First-principles data

ThTa<sub>2</sub>O<sub>7</sub> (thorium tantalum oxide) (space group #2), neutral Th vacancy, periodic cell with 40 atoms
functional: DFT (r2SCAN)
cell spin magnetic moment: 2 μB
highest spin magnetic moment among all atomic sites: 0.624 μB